First-principles data

Formula	Symmetry	Case	Theory	Remark	Surface energy [J/m2]
MgPd₂Al	Fm3̄m	(110)-oriented surface	DFT (r2SCAN)	-	1.3
LiSr₁₀Au₃O₁₅	Cm	(111̄)-oriented surface	r2SCAN+rVV10	-	0.9
Lu2ReRu3	P63/mmc	(10-13) surface	DFT (r2SCAN)	-	2.3
Y₂MgPdO₆	P2₁/c	(112̄)-oriented surface	DFT (r2SCAN)	-	1.6
Pt₅Ge	P3̄m1	(022̄1)-oriented surface	r2SCAN+rVV10	-	1.8
InGaTe₂	R3m	(011̄2)-oriented surface	r2SCAN+rVV10	may be polar	0.3
Sc₂Fe₃Co	Cmcm	(010)-oriented surface	DFT (r2SCAN)	-	2.0
RaCO₃	Pmmn	(010)-oriented surface	r2SCAN+rVV10	-	0.6
X1-Lu₂SiO₅	-	(101̄)-oriented surface	DFT (r2SCAN)	-	0.9
In₂TeSe	R3m	(0001)-oriented surface	DFT (r2SCAN)	-	0.0
AlBPN	P3m1	(20-21) surface	DFT (r2SCAN)	may be polar	1.7
BaBeH₂F₂	Pnma	(111)-oriented surface	DFT (r2SCAN)	-	0.5
Al₂V₄O₉	P3̄c1	(112̄0)-oriented surface	DFT (r2SCAN)	-	1.8
YRhO₃	Cmcm	(023)-oriented surface	DFT (r2SCAN)	may be polar	1.9
Ra2RhH6	Fm-3m	(551) surface	DFT (r2SCAN)	-	0.5
MgGa₂SiN₄	I4̄2m	(110)-oriented surface	DFT (r2SCAN)	-	2.1
Ni₃Ga₂Si₄	Immm	(010)-oriented surface, spin-unpolarized	DFT (r2SCAN)	-	1.4
La₁₀C₂O₃N₅	C2/m	(001)-oriented surface	r2SCAN+rVV10	-	1.1
BaCaPd₄Si₄	C2	(110)-oriented surface	DFT (r2SCAN)	-	0.9
Fe4Ni5Al10	I4/m	(130) surface, no spin	DFT (PBEsol)	-	2.3
BaIr₂Ga₄Ge	I4/mcm	(001)-oriented surface	DFT (r2SCAN)	-	0.2
Sr₆Hf₄Ti₅O₂₄	Cm	(110)-oriented surface	DFT (r2SCAN)	-	1.2
KEr₂CuS₄	Cmcm	(130)-oriented surface	DFT (r2SCAN)	-	0.5
Nb6I13F	C2221	(001) surface	r2SCAN+rVV10	-	0.2